[RPBE] a 5-atom Mn cluster on bare NiAl(110), unreacted with the surface (remark: the same calculation in r2SCAN+rVV10 missed its lab check; the heaped form may be barely stable, or a saddle): E(heaped or upright) − E(flat-lying) = 0.69 eV
[r2SCAN+rVV10] a 6-atom Mg cluster on bare InP(110), unreacted with the surface (remark: this method missed its lab check; a larger cell may hold a lower, longer shape; the flat form isn't level): E(heaped or upright) − E(flat-lying) = 0.45 eV
[r2SCAN+rVV10] a 5-atom Bi cluster on Si(111), with one CH3 on each top Si atom, unreacted with the surface (remark: this method missed its lab check): E(heaped or upright) − E(flat-lying) = -0.99 eV
[HSE06+D3(BJ)//r2SCAN+rVV10] In_6 on clean GaAs(110), unreacted with the surface (remark: the same calculation in r2SCAN+rVV10 missed its lab check; the flat form isn't level): E(heaped or upright) − E(flat-lying) = 0.61 eV
[PBEsol] a 5-atom In cluster on Mo(110), with half a layer of O in threefold hollows (2×1), unreacted with the surface (remark: the same calculation in r2SCAN+rVV10 missed its lab check; a larger cell may hold a lower, longer shape): E(heaped or upright) − E(flat-lying) = 0.48 eV
[r2SCAN+rVV10] In_3 on F-terminated TiN(111), F filling every site of the next N layer, unreacted with the surface (remark: this method missed its lab check; a larger cell may hold a lower, longer shape; an idealized termination): E(heaped or upright) − E(flat-lying) = 0.08 eV
[HSE06+D3(BJ)//r2SCAN+rVV10] Re_6 on clean AlN(10-10), unreacted with the surface (remark: the same calculation in r2SCAN+rVV10 missed its lab check; a larger cell may hold a lower, longer shape; the program warned about an electronic state; the flat form isn't level): E(heaped or upright) − E(flat-lying) = 0.91 eV
[r2SCAN+rVV10 in VASP] niobium cluster (n = 4) on a monolayer WS2 support, unreacted with the surface (remark: this method missed its lab check): E(heaped or upright) − E(flat-lying) = -0.77 eV
[PBEsol] supported Fe cluster of 2 atoms on α-SiO2(101) (cristobalite) with 4.9 single SiOH/nm², unreacted with the surface (remark: the same calculation in r2SCAN+rVV10 missed its lab check; may include a change of the surface itself; rests on an intact structure that is metastable against reacting with the surface): E(heaped or upright) − E(flat-lying) = -0.21 eV
[PBEsol] 3-atom Ni nanocluster on a bare rutile TiO2(110) support, unreacted with the surface (remark: the same calculation in r2SCAN+rVV10 missed its lab check; depends on the slab's thickness): E(heaped or upright) − E(flat-lying) = 0.01 eV
[r2SCAN+rVV10] In4 cluster on Pt(111), unreacted with the surface (remark: this method missed its lab check; the program warned about an electronic state): E(heaped or upright) − E(flat-lying) = 1.44 eV
[r2SCAN+rVV10] palladium cluster (n = 6) on a monolayer MoSe2 support, unreacted with the surface (remark: this method missed its lab check): E(heaped or upright) − E(flat-lying) = -0.04 eV
[PBEsol] Mn_4 on clean RuO2(110), unreacted with the surface (remark: the same calculation in r2SCAN+rVV10 missed its lab check; rests on an intact structure that is metastable against reacting with the surface; the slab's magnetism may be an artefact): E(heaped or upright) − E(flat-lying) = 1.04 eV
[r2SCAN+rVV10] 5-atom Mo cluster on β-Si3N4(10-10) with 4.5 NH2 and 4.5 NH per nm², unreacted with the surface (remark: this method missed its lab check; the flat form isn't level): E(heaped or upright) − E(flat-lying) = -1.81 eV
[r2SCAN+rVV10] Fe_4 on hydroxylated monoclinic HfO2(-111) (2.3 terminal, 2.3 bridging OH per nm²), unreacted with the surface (remark: this method missed its lab check): E(heaped or upright) − E(flat-lying) = 0.01 eV
[rev-vdW-DF2] 1T-PtSe2-monolayer-supported Bi4 cluster, unreacted with the surface (remark: the same calculation in r2SCAN+rVV10 missed its lab check): E(heaped or upright) − E(flat-lying) = -1.16 eV